When Al2 Pt1 Si1 Sr1 (100) (I4mm) (6.3 Å film) is calculated with HSE06 (remark: doubtful), the near-Fermi-level density of states (DOS, window half-width ≈ 0.2 eV) is 0.412 states/eV per atom.

We ran PBEsol on a (110) film of Pt2 Sr1 Zr1 (about 10 Å thick (on the ordered crystal's own axes), with Ca for the outermost Sr) and found that its near-Fermi-level density of states (DOS, window half-width ≈ 0.2 eV) is 0.615 states/eV per atom.

When CaAu2Si2 (I4/mmm) is calculated with TM, the near-Fermi-level density of states (DOS, window half-width ≈ 0.2 eV) is 0.275 states/eV per atom.

When the (110) surface of AgCu9 (P4/m) (12.2 Å film) is calculated with r²SCAN (remark: doubtful), the near-Fermi-level density of states (DOS, window half-width ≈ 0.2 eV) is 0.284 states/eV per atom.

We ran r²SCAN on the (010) surface of LaIrAl (Pnma) (6.4 Å film) and found that its near-Fermi-level density of states (DOS, window half-width ≈ 0.2 eV) is 0.530 states/eV per atom.

When In1 Te4 Y5 (I4/m) is calculated with optB86b-vdW, the near-Fermi-level density of states (DOS, window half-width ≈ 0.2 eV) is 0.432 states/eV per atom.

When Fe1 Pt4 (100) (I4/m) (9.2 Å film) is calculated with HSE12s, the near-Fermi-level density of states (DOS, window half-width ≈ 0.2 eV) is 0.481 states/eV per atom, the degree of spin polarisation around EF is -30.54 % and the largest atomic spin magnetic moment is 3.974 μ_B.

When ordered LaIn0.5Ga0.5 (110) (Fm-3m) (10.8 Å film) is calculated with PBEsol, the near-Fermi-level density of states (DOS, window half-width ≈ 0.2 eV) is 0.798 states/eV per atom.

We ran r²SCAN on the (110) surface of Mg4Ag5Sn (P4/mmm) (4.8 Å film) and found that its near-Fermi-level density of states (DOS, window half-width ≈ 0.2 eV) is 0.359 states/eV per atom.

We ran r2SCAN+SOC on a sheet of Nb2RhS6 (C2/m) (2 layers) and found that its near-Fermi-level density of states (DOS, window half-width ≈ 0.2 eV) is 0.237 states/eV per atom.

We ran HSE06 on ordered MnP0.5As0.5 (Pmn21) and found that its near-Fermi-level density of states (DOS, window half-width ≈ 0.2 eV) is 0.402 states/eV per atom, its degree of spin polarisation around EF is -26.74 % and its largest atomic spin magnetic moment is 2.967 μ_B.

When P1 Te1 Y2 (11-20) (P63/mmc) (10.1 Å film) is calculated with LDA, the near-Fermi-level density of states (DOS, window half-width ≈ 0.2 eV) is 0.333 states/eV per atom.